With r2SCAN meta-GGA, we obtain for vanadium palladium nitride (V2PdN) (Pmmn) a resistivity times mean free path along worst axis of 45.0 ×10⁻¹⁶ Ω m². Calculations on Pd2AsSe (P21/c) with r2SCAN meta-GGA yield a resistivity times mean free path along worst axis of 33.9 ×10⁻¹⁶ Ω m². With r2SCAN meta-GGA, we obtain for strontium nickel arsenide (Sr3Ni2As3) (Cmcm) a resistivity times mean free path along worst axis of 159 ×10⁻¹⁶ Ω m². Calculations on intermetallic La2RhPd3Sn4 (P-4m2) with r2SCAN meta-GGA yield a resistivity times mean free path along worst axis of 34.1 ×10⁻¹⁶ Ω m². Calculations on intermetallic RbMg4Tl5 (P4/mmm) with r2SCAN meta-GGA yield a resistivity times mean free path along worst axis of 61.4 ×10⁻¹⁶ Ω m². With r2SCAN meta-GGA, we obtain for tantalum manganese iron carbide (TaMn2FeC) (P4/mmm) a resistivity times mean free path along worst axis of 23.6 ×10⁻¹⁶ Ω m² and a spin polarisation of current of -4 %. Calculations on YMnCoC2 (I-4m2) with r2SCAN meta-GGA yield a resistivity times mean free path along worst axis of 20.7 ×10⁻¹⁶ Ω m². With r2SCAN meta-GGA, we obtain for Sr2AuSn6 (Amm2) a resistivity times mean free path along worst axis of 126 ×10⁻¹⁶ Ω m². With r2SCAN meta-GGA, we obtain for intermetallic Ti5TaRh4 (P4/mmm) a resistivity times mean free path along worst axis of 42.4 ×10⁻¹⁶ Ω m². With r2SCAN meta-GGA, we obtain for intermetallic Ba5Cu2In (I4/mcm) a resistivity times mean free path along worst axis of 51.2 ×10⁻¹⁶ Ω m². With r2SCAN meta-GGA, we obtain for Mg3Pt2 (Immm) a resistivity times mean free path along worst axis of 17.5 ×10⁻¹⁶ Ω m². With r2SCAN+rVV10, we obtain for YMg2Sb2 (P-3m1) a resistivity times mean free path along worst axis of 374 ×10⁻¹⁶ Ω m². Calculations on MnSbTe (P3m1) with r2SCAN+rVV10 yield a resistivity times mean free path along worst axis of 35.1 ×10⁻¹⁶ Ω m². With r2SCAN meta-GGA, we obtain for intermetallic Ta2WRh (P4/mmm) a resistivity times mean free path along worst axis of 11.1 ×10⁻¹⁶ Ω m². With r2SCAN meta-GGA, we obtain for cobalt platinum germanide (CoPt6Ge) (Fmmm) a resistivity times mean free path along worst axis of 22.6 ×10⁻¹⁶ Ω m². With r2SCAN+rVV10, we obtain for La3Ge3Cl2 (C2/m) a resistivity times mean free path along worst axis of 331 ×10⁻¹⁶ Ω m². Calculations on scandium platinum gallium silicide (Sc2Pt4GaSi) (Amm2) with r2SCAN meta-GGA yield a resistivity times mean free path along worst axis of 38.8 ×10⁻¹⁶ Ω m². Calculations on yttrium palladium phosphide (YPd5P) (P4/mmm) with r2SCAN meta-GGA yield a resistivity times mean free path along worst axis of 24.6 ×10⁻¹⁶ Ω m². With r2SCAN meta-GGA, we obtain for intermetallic BaAg2Sn2 (P4/nmm) a resistivity times mean free path along worst axis of 26.4 ×10⁻¹⁶ Ω m². With r2SCAN meta-GGA, we obtain for intermetallic Sc5Mg4Hf (P4/mmm) a resistivity times mean free path along worst axis of 62.8 ×10⁻¹⁶ Ω m². Calculations on barium magnesium platinum silicide (BaMgPt2Si2) (P-3m1) with r2SCAN meta-GGA yield a resistivity times mean free path along worst axis of 192 ×10⁻¹⁶ Ω m². Calculations on tantalum palladium telluride (Ta2PdTe5) (Cmcm) with r2SCAN+rVV10 yield a resistivity times mean free path along worst axis of 407 ×10⁻¹⁶ Ω m². Calculations on manganese protactinium selenide (Mn2PaSe6) (C2/m) with r2SCAN+rVV10 yield a resistivity times mean free path along worst axis of 106 ×10⁻¹⁶ Ω m² and a spin polarisation of current of 100 %. With r2SCAN meta-GGA, we obtain for intermetallic LaSc3Ni8 (P3m1) a resistivity times mean free path along worst axis of 27.0 ×10⁻¹⁶ Ω m².